DFT results

According to r2SCAN, grain-boundary Ta in fcc Cu, S11 (113)[1-10] symmetric tilt boundary (substituting on the most compressed Cu site, one solute atom per 0.85 nm²) (remark: this method missed its lab check) has an E_seg vs. substitutional solute in bulk Cu (E_seg < 0: segregation favored) of -0.05 eV.